DFT results

1. YGa in No. 63: r2SCAN Fermi-level DOS projected onto Y 4d orbitals (per eV per Y atom) 0.77, Fermi-level DOS projected onto Ga 4s orbitals (per eV per Ga atom) 0.006, Fermi-level DOS projected onto Ga 4p orbitals (per eV per Ga atom) 0.25
2. Y2Ga2Al in No. 127: r2SCAN Fermi-level DOS projected onto Y 4d orbitals (per eV per Y atom) 0.75, Fermi-level DOS projected onto Ga 4s orbitals (per eV per Ga atom) 0.033, Fermi-level DOS projected onto Ga 4p orbitals (per eV per Ga atom) 0.38, Fermi-level DOS projected onto Al 3p orbitals (per eV per Al atom) 0.19
3. ScMgIn in No. 194: r2SCAN Fermi-level DOS projected onto Sc 3d orbitals (per eV per Sc atom) 0.39, Fermi-level DOS projected onto In 5s orbitals (per eV per In atom) 0.002, Fermi-level DOS projected onto In 5p orbitals (per eV per In atom) 0.11
4. Ti4Rh3Ir in No. 123: r2SCAN Fermi-level DOS projected onto Ti 3d orbitals (per eV per Ti atom) 1.53, Fermi-level DOS projected onto Rh 4d orbitals (per eV per Rh atom) 0.52, Fermi-level DOS projected onto Ir 5d orbitals (per eV per Ir atom) 0.43
5. SrZn2GaAl in No. 107: r2SCAN Fermi-level DOS projected onto Sr 4d orbitals (per eV per Sr atom) 0.41, Fermi-level DOS projected onto Zn 3d orbitals (per eV per Zn atom) 0.012, Fermi-level DOS projected onto Ga 4s orbitals (per eV per Ga atom) 0.037, Fermi-level DOS projected onto Ga 4p orbitals (per eV per Ga atom) 0.45, Fermi-level DOS projected onto Al 3p orbitals (per eV per Al atom) 0.43
6. YSc2RhIn3Ge2 in No. 38: r2SCAN Fermi-level DOS projected onto Ge 4p orbitals (per eV per Ge atom) 0.066
7. TlAuSnTe2 in No. 13: r2SCAN+rVV10 Fermi-level DOS projected onto Tl 6s orbitals (per eV per Tl atom) 0.030, Fermi-level DOS projected onto Tl 6p orbitals (per eV per Tl atom) 0.026, Fermi-level DOS projected onto Au 5d orbitals (per eV per Au atom) 0.023, Fermi-level DOS projected onto Sn 5s orbitals (per eV per Sn atom) 0.052, Fermi-level DOS projected onto Sn 5p orbitals (per eV per Sn atom) 0.049, Fermi-level DOS projected onto Te 5s orbitals (per eV per Te atom) 0.003
8. CsHg in P-1: r2SCAN Fermi-level DOS projected onto Hg 5d orbitals (per eV per Hg atom) 0.003
9. Ni2FeO4 in Fd-3m: r2SCAN+U Fermi-level DOS projected onto Ni 3d orbitals (per eV per Ni atom) 0.37, Fermi-level DOS projected onto Fe 3d orbitals (per eV per Fe atom) 0.18, Fermi-level DOS projected onto O 2p orbitals (per eV per O atom) 0.41
10. Hf3Zr3CrBi2 in No. 189: r2SCAN Fermi-level DOS projected onto Hf 5d orbitals (per eV per Hf atom) 0.68, Fermi-level DOS projected onto Zr 4d orbitals (per eV per Zr atom) 0.92, Fermi-level DOS projected onto Cr 3d orbitals (per eV per Cr atom) 0.72, Fermi-level DOS projected onto Bi 6s orbitals (per eV per Bi atom) 0.004, Fermi-level DOS projected onto Bi 6p orbitals (per eV per Bi atom) 0.075
11. YIr2PdB in No. 123: r2SCAN Fermi-level DOS projected onto Y 4d orbitals (per eV per Y atom) 0.046, Fermi-level DOS projected onto Ir 5d orbitals (per eV per Ir atom) 0.12, Fermi-level DOS projected onto Pd 4d orbitals (per eV per Pd atom) 0.19, Fermi-level DOS projected onto B 2p orbitals (per eV per B atom) 0.11
12. Rb2NaZnF6 in No. 225: r2SCAN Fermi-level DOS projected onto Zn 3d orbitals (per eV per Zn atom) 1.56, Fermi-level DOS projected onto F 2p orbitals (per eV per F atom) 0.78